DFT results

Within r2SCAN on r2SCAN+rVV10 geometries, a C atom (bonded to 3 H and C; one of 2 alike) of intact adsorbed tricarbonyl(2,3-dimethylbutadiene)ruthenium on bare RuAl(110) surface (areal coverage of 1.00 per square nanometer) (remark: at best metastable, as a reacted form is lower) is found to have a Bader charge of C (ground state) of -0.01 e and a range of the initial-state C 1s shifts over the like atoms (highest less lowest) of 0.09 eV.
ScOs2 [P63/mmc] was studied in HSE06 (remark: not checked against measurements), where its ballistic conductance per area (across the (0001) plane) equals 0.899 ×10¹⁵ S/m², its ballistic conductance per area (across the (10-10) plane) equals 0.431 ×10¹⁵ S/m², its ballistic conductance per area (across the (11-20) plane) equals 0.442 ×10¹⁵ S/m², its ballistic conductance per area (across the (10-11) plane) equals 0.616 ×10¹⁵ S/m² and its ballistic conductance per area (mean over all planes) equals 0.646 ×10¹⁵ S/m².
A surface Ru atom (bonded to 9 Ru, and to 2 C of the adsorbate; 0.1 Å above the adsorbate-free surface's top heavy atom; one of 2 alike) beside intact adsorbed thiophene on Ru(0001) (clean surface) (areal coverage of 0.99 per square nanometer) was studied in r2SCAN+rVV10 (remark: at best metastable, as a reacted form is lower), where its shortest bond length Ru-Ru equals 2.67 Å, its longest bond length Ru-Ru equals 2.75 Å, its shortest bond length Ru-C (to the adsorbate) equals 2.14 Å and its longest bond length Ru-C (to the adsorbate) equals 2.26 Å.
the reaction chain-C6* → 2 CCC* on Si-terminated tetragonal MoSi2(112) (chain-C6: a chain of bare carbon atoms) was studied in harmonic transition-state theory on r2SCAN+rVV10//rev-vdW-DF2 (remark: the same calculation in rev-vdW-DF2 missed its lab check on barriers; the surface itself rearranges), where its log10 of the backward rate constant in s⁻¹ (300 °C, per site at unit coverages) equals -9.6.
An O atom (in Cl3H2HfO3Zr; bonded to Zr and Hf) of the adsorbed product of the step Hf-O-H* + ZrCl4 → Hf-O-ZrCl3* + HCl (earlier: HfCl4 binds at O-H and loses Cl as HCl, then H2O replaces the grafted group's Cl with OH, releasing HCl (three times)) on (101)-oriented α-cristobalite SiO2 with a single-silanol surface concentration of 4.9 × 10¹⁴ cm⁻² (areal coverage of 0.61 per square nanometer) was studied in r2SCAN ΔSCF on r2SCAN+rVV10 geometries (remark: its lab check passed, but had no case like this; the product may have lower forms), where its core-level O 1s binding energy (from the vacuum level of the adsorbate-free surface, calibrated to one measured line) equals 536.43 eV, its core-level O 1s binding-energy shift (relative to the substrate's own line) equals -1.54 eV, its initial-state part of the O 1s shift (relative to the substrate's own line) equals -0.34 eV and its final-state (screening) part of the O 1s shift (relative to the substrate's own line) equals -1.20 eV.
Within HSE06 on r2SCAN geometries, GaN (hexagonal, P63mc) with 2.78% Ge occupancy on the Ga site (1.2×10²¹ cm⁻³) (periodic neutral impurities, r2SCAN lattice of the undoped host, spin-orbit coupling neglected) (remark: this method missed its lab check) is found to have a rise of the absorption edge (undoped host with as many electrons in rigid bands) of 1.528 eV, an optical effective mass (undoped host with as many electrons in rigid bands) of 0.446 m_e and a unscreened plasma energy (undoped host with as many electrons in rigid bands) of 1.94 eV.
An As atom (bonded to 3 H, and to Mo of the surface) of intact adsorbed AsH3 on Mo(110) (clean surface) (areal coverage of 0.89 per square nanometer) was studied in r2SCAN ΔSCF on r2SCAN+rVV10 geometries (remark: not checked against measurements; at best metastable, as a reacted form is lower), where its core-level As 3d5/2 binding-energy shift (relative to As bonded to 3 H in gaseous AsH3, after adding the adsorbate-free surface's work function) equals -1.82 eV, its initial-state part of the As 3d5/2 shift (relative to As bonded to 3 H in gaseous AsH3, after adding the adsorbate-free surface's work function) equals 1.49 eV and its final-state (screening) part of the As 3d5/2 shift (relative to As bonded to 3 H in gaseous AsH3, after adding the adsorbate-free surface's work function) equals -3.31 eV.
the aqueous cleavage of the Si-C bond of SiF-CH2 at a corner of the cage Si4(CH2)6, whose other corners bear H (a cluster model of SiC) by OH⁻ (1 M etchant, 3 more waters treated explicitly, associative channel) was studied in PBE0-D3(BJ)/SMD//B3LYP-D4 (remark: this method missed its lab check; the change with temperature is unreliable), where its log10 of the Eyring rate per bond in s⁻¹ (80 °C, 1 mol/L of etchant) equals -7.0.
Within rev-vdW-DF2//r2SCAN+rVV10, AlMe2Cl adsorbed on GaN(10-10), with one F on each top Ga and one H on each top N (coverage 1.01 per nm², reacted: split into AlCH3FCl (with F from the surface, on F) and CH3 (on Ga), 1 Al-C bond opened) (remark: not checked against measurements; counts from the monomer, though the vapour can be largely dimers; other products may be lower) is found to have a reactive adsorption energy from the gas (negative if exothermic) of -2.35 eV.
Within ωB97X-D3(BJ), gaseous Re(O)Me⁻ (quartet, anion of: methyloxorhenium) (remark: a ground state's spin is unsure) is found to have a Hirshfeld charge on the Re atom of -0.20 e, a Hirshfeld charge on the O atom of -0.49 e, a Hirshfeld charge on the methyl ligand of -0.32 e, a Hirshfeld spin population on the Re atom of 2.73, a Hirshfeld spin population on the O atom of 0.17 and a Hirshfeld spin population on the methyl ligand of 0.10.
Within HSE06 on r2SCAN geometries, a Ga atom (bonded to 4 O; 3.45 Å from the defect) at interstitial H (charge -1; as H on metal; nearest metals Ga at 1.5 Å, Ga at 2.9 Å, Ga at 2.9 Å, Ga at 3.0 Å and Ga at 3.0 Å) in Ga2O3 with an amorphous structure (remark: such values missed their lab check; a learned potential made the glass; usually not the lowest form at this charge; includes a lasting rearrangement of the glass) is found to have a quadrupole coupling C_Q of ⁷¹Ga of -21.5 MHz.
surface decomposition of MoOBr3* to MoBr3* + O* on the Si termination of Mo3Si(110) was studied in r2SCAN+rVV10//rev-vdW-DF2 (remark: this method puts whole depositions too far uphill), where its reaction energy (each species adsorbed separately) equals -0.06 eV.
Si–O bond cleavage in SiH3–OSiH3 (HSQ cluster model) by HF in aqueous solution (1 M etchant, 3 more waters treated explicitly, associative channel) was studied in LC-ωPBE-D3(BJ)/SMD//B3LYP-D4 (remark: this method missed its lab check; in ωB97M-V/SMD it lies below a neighboring minimum, so is no barrier from that side), where its Gibbs energy of the first transition state relative to the separated reactants (Si-F forms and 2 H transfers, 25 °C) equals 48.7 kJ/mol and its Gibbs energy of the second transition state relative to the separated reactants (2 H transfers, 25 °C) equals 46.2 kJ/mol.
solid-phase SbF3 (molecular crystal, space group Ama2, 2 formula units per primitive cell) was studied in rev-vdW-DF2 (remark: the crystal's bond lengths may be wrong, to judge by measurements), where its density equals 4.658 g/cm³, its shortest lattice constant equals 4.849 Å, its middle lattice constant equals 7.149 Å, its longest lattice constant equals 7.354 Å and its lowest optical phonon wavenumber at Γ equals 68 cm-1.
Within detailed balance with unit sticking on RPBE//rev-vdW-DF2, SiBr2 adsorbed on Si-terminated tetragonal WSi2(112) (remark: the same calculation in rev-vdW-DF2 missed its lab check on binding energies) is found to have a log10 of the desorption rate constant in s⁻¹ (200 °C) of 2.6, a log10 of the desorption rate constant in s⁻¹ (300 °C) of 5.1 and a log10 of the desorption rate constant in s⁻¹ (400 °C) of 6.8.
Within r2SCAN+rVV10, the etch step *Ti + *OH + HCl(g) → *Ti-Cl + H2O(g) (HCl turning OH into H2O; once the site has reacted with 1 HCl) on bare (110) surface of rutile TiO2 (cell area 1.15 nm²) (remark: sensitive to the slab's thickness) is found to have a length of the new Ti-Cl bond in the product of 2.22 Å.
An O atom (neighbours Ga at 1.88 Å (which has 5 O), Zn at 1.98 Å (4 O), In at 2.22 Å (4 O), In at 2.49 Å (6 O); 3.49 Å from the defect) at an O vacancy (charge +1; the missing O was bonded to 4 In; nearest metals In at 2.2 Å, In at 2.2 Å, In at 2.3 Å, In at 2.3 Å and Ga at 3.8 Å) in amorphous In-Ga-Zn-O (In:Ga:Zn = 3:1:1) was studied in HSE06 on r2SCAN geometries (remark: a learned potential made the glass; it may ionize in a larger cell; this form is never the stable one in HSE06), where its net s spin on the atom (in its PAW sphere) equals 0.004 electrons and its net p spin on the atom (in its PAW sphere) equals 0.038 electrons.
Within r2SCAN+rVV10//rev-vdW-DF2, Sc(CH3NCH2)(ads) on Al3Sc(111) with Al/Sc termination (remark: the same calculation in rev-vdW-DF2 missed its lab check) is found to have a formation energy (against Sc(s), CH4(g), NH3(g) and H2(g)) of 1.24 eV.
Within r²SCAN, a complex of antisite Zn on the Ga sublattice and a vacant O site in ZnGaInO4 [P2/m] (row-ordered Ga/Zn, charge state -1, at the O site coordinated by 2 Ga (1.88–2.15 Å) and 2 Zn (1.97 Å)) is found to have a Bader charge of Zn (one atom 0.8 Å from the defect's centre) of 1.05 e, a Bader charge of Zn (mean over 2 atoms 2.1 Å from the defect's centre) of 0.88 e, a Bader charge of O (one atom 2.2 Å from the defect's centre) of -1.30 e, a Bader charge of O (one atom 2.4 Å from the defect's centre) of -1.28 e, a Bader charge of O (mean over 2 atoms 2.6 Å from the defect's centre) of -1.29 e and a Bader charge of Ga (one atom 2.7 Å from the defect's centre) of 1.87 e.
Within ωB97X-D3(BJ), gaseous TeH(OSiMe3)⁻ (doublet, anion of: hydrido(trimethylsiloxo)tellurium) is found to have a Te-H distance (center to ligand) of 1.652 Å, a Te-O distance of 2.466 Å and a H-Te-O angle of 80 degrees.
Within r2SCAN+rVV10, an MFM capacitor at V = 0 (film: Pca21 Hf0.5Zr0.5O2 (001), both electrodes: W (110)) (8 cation planes thick, ordered alloy, bcc W strained to fit the film, abrupt single-domain model, polarization counted from cubic fluorite, with W in place of all the outermost cations and 1 O added for each outermost cation at its top interface) (remark: not checked against measurements) is found to have a difference between the polarities in the two interfaces' mean electron barrier (polarized up minus down) of -0.67 eV, an energy difference between the polarities (polarized up minus down) of -0.36 J/m² and a voltage on the top electrode that makes both polarities equally stable (to first order) of 0.34 V.
gaseous P(vinyl)3 (name: trivinylphosphine) was studied in ωB97M-V without VV10//ωB97X-D3(BJ), where its dipole moment equals 0.99 D.
Within optB88-vdW//rev-vdW-DF2, the reaction cyclo[CH2CH2CH2CH2CH]* → cyclo[CH2CH2CH2CHCH]* + H* on Si-terminated TaSi2(10-12) (remark: the same calculation in rev-vdW-DF2 missed its lab check) is found to have an activation barrier from the adsorbed reactant of 1.11 eV.
A complex of a Li dopant on a Zn site and a N dopant on an O site in ZnO (charge -1, C3v symmetry, local vibrational mode: the 2nd highest of 4, 2-fold degenerate, in a phonon gap) was studied in r²SCAN (remark: its lab check passed, but had no case like this), where its isotope shift of the harmonic wavenumber (¹⁵N in place of ¹⁴N at the defect's N) equals -0.3 cm-1 and its isotope shift of the harmonic wavenumber (⁶Li in place of ⁷Li at the defect's Li) equals 3.5 cm-1.
An O atom (bonded to 4 In; 3.20 Å from the defect) at an O vacancy holding one H (charge +1; as H on metal; the missing O was bonded to 3 In and 1 Ga; nearest metals In at 2.1 Å, In at 2.4 Å, In at 2.5 Å, Ga at 3.2 Å and Ga at 3.4 Å) in amorphous In-Ga oxide (In:Ga = 3:1) was studied in r²SCAN (remark: such values missed their lab check; a learned potential made the glass; includes a lasting rearrangement of the glass), where its quadrupole coupling C_Q of ¹⁷O equals -2.53 MHz and its field-gradient asymmetry η equals 0.45.
The vacancy Frank partial in C [Fd-3m] (Burgers vector b = 1/3⟨111⟩, dislocation line ∥ ⟨110⟩, stacking fault plane (111), most stable core found, periodic dipole array, core–core distance 11 Å) was studied in r²SCAN (remark: not checked against measurements), where its smallest bond angle (at the core) equals 90 degrees, its largest bond angle (at the core) equals 145 degrees, its lowest change in an atom's Voronoi volume from the bulk (at the core) equals -12.0 % and its highest change in an atom's Voronoi volume from the bulk (at the core) equals 27.9 %.
V_O near the interface of m-HfO2 (001) over amorphous SiO2 (6.0 Å into the amorphous SiO2 from interface 1, total charge 0, reaction: Si-Si + a free H atom → Si• + H-Si, or a bridge of H) was studied in LC-ωPBE + transition-state theory with a kT/h prefactor (remark: one path at one site in one model; not checked against measurements), where its log10 of the zero-point-corrected reverse rate per second (at 125 °C) equals 7.0 and its log10 of the zero-point-corrected reverse rate per second (at 400 °C) equals 9.7.
Within ωB97M-V//r2SCAN+rVV10, HfI4 adsorbed at the a-Si3N4 surface with 4.3 nm⁻² NH2 and 4.3 nm⁻² NH (associative (non-dissociative) adsorption at 0.86 nm⁻²) (remark: not checked against measurements; one small patch, and a learned potential made the glass; the surface is metastable, as it has a lower form; at best metastable, as a reacted form is lower in r2SCAN+rVV10) is found to have an adsorption energy (negative if bound) of -2.31 eV.
Within r²SCAN, CdAgSb [F-43m] (relaxed using the r2SCAN functional) (remark: without dispersion, so weakly bound layers or chains may lie too far apart) is found to have a mean Fermi velocity of 9.15 ×10⁵ m/s.
Within ωB97M-V//ωB97X-D3(BJ), gaseous Ta(NtBu)Cl3 (name: (tert-butylimido)trichlorotantalum) is found to have a N 2p share of the orbital emptied by vertical ionization of 50 %, a Ta 5d share of the orbital emptied by vertical ionization of 16 %, a Cl 3p share of the orbital emptied by vertical ionization of 15 %, a C 2p share of the orbital emptied by vertical ionization of 13 % and a root-mean-square radius of the orbital emptied by vertical ionization of 1.9 Å.
Within CCSD(T)//PBE0-D3(BJ), the gas-phase reaction SiCl4 + HF → SiFCl3 + HCl (remark: not checked against measurements; the barrier from the reactants' complex may be much higher) is found to have an activation enthalpy at 298 K (one step, from separated reactants) of 132.2 kJ/mol.
Within r2SCAN+rVV10, the band of the bend of SiH bonded to three Si (10 modes per cell) at the reacting site before the step Si-H* + MoO2Cl2 → Si-MoO2Cl* + HCl on Si(110), with one H on each top Si atom (1.3 nm² cell) is found to have a harmonic wavenumber (intensity-weighted mean) of 626 cm-1 and a harmonic wavenumber with D in place of H of 467 cm-1.